At the r2SCAN+rVV10 level, Al–Hf–O–N glass (31.4 at.% Al, 11.6 at.% Hf, 30.2 at.% O and 26.8 at.% N) (remark: a learned potential made the glass) shows a vibrational specific heat (harmonic, T = 100 K) of 0.144 kJ/(kg K), a vibrational specific heat (harmonic, T = 150 K) of 0.238 kJ/(kg K), a vibrational specific heat (harmonic, T = 200 K) of 0.321 kJ/(kg K), a vibrational specific heat (harmonic, T = 250 K) of 0.389 kJ/(kg K), a vibrational specific heat (harmonic, T = 300 K) of 0.443 kJ/(kg K) and a vibrational specific heat (harmonic, T = 400 K) of 0.515 kJ/(kg K).
According to r2SCAN+rVV10, GeTeSe glass (atomic ratio Ge:Te:Se = 8:32:60) (remark: a learned potential made the glass; this method failed its lab check; its conductivities tend to be low) has a κAF at 100 K of 0.127 W m⁻¹ K⁻¹, a κAF at 150 K of 0.132 W m⁻¹ K⁻¹, a κAF at 200 K of 0.134 W m⁻¹ K⁻¹, a κAF at 250 K of 0.135 W m⁻¹ K⁻¹, a κAF at 400 K of 0.136 W m⁻¹ K⁻¹ and a κAF at 500 K of 0.136 W m⁻¹ K⁻¹.
According to r2SCAN with HSE06's shift, Zn₁₉.₅Si₁₁.₃W₆.₈O₆₂.₄ glass (remark: a learned potential made the glass) has a calculated Tauc band gap of 4.163 eV and an index of refraction (n) for 633 nm light of 1.800.
At the r2SCAN+rVV10 level, La–Hf–O–N glass (21.4 at.% La, 16.8 at.% Hf, 53.7 at.% O and 8 at.% N) (remark: a learned potential made the glass) shows a high-frequency relative permittivity (ε∞) of 4.56 and a static dielectric constant (electronic + ionic) of 24.2.